Crystal, Symmetry, System, Theory, Remark, Result, measured
Al3 Lu1 N4, #156, -, HSE, -, calculated smallest direct gap 4.186 eV, -
C (carbon), #206, +1.2% biaxial strain parallel to (110), rSCAN, -, calculated Eg 2.7 eV, "unstrained C (diamond, Fd-3m): band gap 5.6 eV (300 K)"
Ce2 S6 Zr1, #164, -, LDA, -, minimum optical phonon frequency ω_min at the Γ point (imaginary modes negative) 46.75 cm⁻¹, -
Cr2 P1 Sb1, #187, fixed Cr2PAs cell, GGA-PBE, -, mean nearest-neighbour distance 2.417 angstrom; mean Sb-site bond distance (CN = 6) 2.569 angstrom, -
Co1 Fe2 Ni1, #123, -, PET-OMat-S (machine-learned potential), without LO-TO splitting, top zone-centre optical mode 264 cm⁻¹, -
MnFeCoPd, Amm2, -, GGA-PBEsol, -, average DOS within approximately ±0.2 eV of the Fermi level 0.905 states/eV per atom; spin polarization near EF -62.62 %; maximum spin magnetic moment on a single atom 3.544 μ_B, -
O8 Ti3 Zr1, #10, -2% biaxial strain parallel to (010), r²SCAN, -, ΔE vs. the undeformed cell 10.71 meV per atom; average in-plane stress (tensile positive) -7.985 GPa, -
La2 O9 Sn3 Sr1, #164, under 10 GPa, GGA-PBEsol, -, average DOS within approximately ±0.4 eV of the Fermi level 0.436 states/eV per atom, -
RbPb2AsBr2, P-6m2, -, GGA-PBEsol, -, c44 19.15 GPa; ν_VRH 0.307; longitudinal sound velocity vl (polycrystalline) 2.772 km s⁻¹; vt (polycrystal) 1.463 km s⁻¹; Debye temperature from elastic constants 152.7 K, -
O6 Pb2 Ru1 Zr1, #225, fixed Ba2ZrRuO6 cell, SCAN, -, average DOS within approximately ±0.2 eV of the Fermi level 0.631 states/eV per atom; maximum spin magnetic moment on a single atom 0.000 μ_B, -
S2 Se2 Sn1 Ti1, -, "2D slab, +1.5% in-plane biaxial strain", revPBE, -, electronic DOS g(EF) 0.230 states/eV per atom, -
Be2 Cd1 Hg1 S4, #156, uniaxially strained by -1.5% along [0001], WC, -, calculated smallest direct gap 1.004 eV, -
RuNiCu2, R3m, -, GGA-PBE, -, cell length a 2.607 angstrom; cell parameter along the c axis 25.17 angstrom; theoretical density 9.648 g/cm³; mean nearest-neighbour distance 2.546 angstrom, -
Co1 Pt1, #187, fixed CoCu cell, GGA-PBE, -, net magnetic moment μ 1.0 μB/atom, "unstrained Co1 Pt1 (L1_0, P4/mmm): saturation moment per atom 0.95 μB (sample only partially ordered, neutron diffraction)"
C1 Si3, #156, uniaxially strained by -0.5% along [0001], Tersoff (force field), -, minimum optical phonon frequency ω_min at the Γ point (imaginary modes negative) 200.6 cm⁻¹, -
matlockite-type yttrium oxychloride, -, sheared by +1.12% between the [001] and [100] axes, r²SCAN, -, low-frequency dielectric constant 16, -
CoNi2Cu2, R3m, "-1.5% biaxial strain in the (0001) plane, other dimensions held", GGA-PBE, -, calculated Eg 0.0 eV, -
Mo1 Re3 S4 Te4, #160, -, PET-MAD-S 1.6 (machine-learned potential), -, Voigt–Reuss–Hill shear modulus 32.76 GPa; E_VRH 85.02 GPa; c11 123.8 GPa; c12 52.83 GPa; c13 41.49 GPa; c33 112.6 GPa, -
C1 Si1 Sn2, #8, -, GGA-PBE, -, cell volume per atom 21 Å^3/atom, -
S1 Se1 Te6 Zr4, #156, -, rev-vdW-DF2, -, theoretical density 6.011 g/cm³; mean nearest-neighbour distance 2.827 angstrom; cell length a 3.837 angstrom; cell parameter along the c axis 26.90 angstrom; mean Zr-site bond distance (CN = 6) 2.854 angstrom, -
Co2 Mn1 Pd1, #99, "+3% strain along [110], no Poisson relaxation", GGA-PBE, -, average DOS within approximately ±0.2 eV of the Fermi level 0.735 states/eV per atom; mean Fermi speed 2.960 10⁵ m/s; spin polarization near EF -52.76 %; maximum spin magnetic moment on a single atom 3.491 μ_B, -
Na3AsS4 (sodium thioarsenate), #114, -, HSE06@PBE, -, calculated smallest direct gap 2.536 eV, -
HfO2 (hafnia), #164, -, GW (G0W0 from PBE), -, calculated Eg 6.4 eV, "HfO2 (monoclinic, P21/c): band gap 5.8 eV"
Ge5 Si3, #156, uniaxially strained by +1.6% along [1-100], GGA-PBEsol, -, ΔE vs. the undeformed cell 2.418 meV per atom; applied uniaxial stress (σ > 0 for tension) 2.239 GPa, -